DFT results

| formula | symmetry | system | theory | remark | theoretical electronic band gap [eV] |
|---|---|---|---|---|---|
| WSBr4 | I4 | - | DFT-HSE06 | - | 2.21 |
| double perovskite TaScCa2O6 | - | - | DD-r2SCANH with spin-orbit coupling | - | 6.34 |
| SrRaAs2 | P-62m | start: r²SCAN | GW (G0W0@r2SCAN) | - | 1.17 |
| AuSH | Aem2 | - | DFT-HSE06 | - | 2.56 |
| Ti2Ca5Sb6 | Pbam | - | DFT-HSE06 | - | 0.94 |
| pyrochlore Zr2Nd2O7 | - | - | DFT-HSE06 | 4f levels left out | 5.12 |
| Sr3As12P2 | P21/c | - | r2SCAN+rVV10 | - | 1.40 |
| SnIBr | Pnma | - | DFT-HSE06 | - | 3.05 |